Computed values

α-In$_{2}$Se$_{3}$-like monolayer Ga$_{2}$O$_{3}$, in a form with sixfold metals and the middle anion off-centre, on the polar form's lattice / PBEsol (remark: not checked against measurements) / total-energy difference E − E(polar): 80.23 meV per 5-atom cell
anatase TiO2 (I41/amd), Sc on Ti's site, net spin 0 μB at charge +1 and 1 μB at charge 0 / r2SCAN (remark: the same atoms are lower as another defect; the spin is unsure; may be a broken-symmetry spin state; such values missed their lab check) / effective vibrational quantum ħΩ at charge +1 along the generalized coordinate Q between charge states +1 and 0: 33 meV / E(q = 0, R$_{eq}$ of q = +1) − E(q = 0, R$_{eq}$ of q = 0): 0.99 eV / Huang–Rhys factor in charge state 0, starting from the geometry of charge state +1: 20 / effective vibrational quantum ħΩ at charge 0 along the generalized coordinate Q between charge states +1 and 0: 43 meV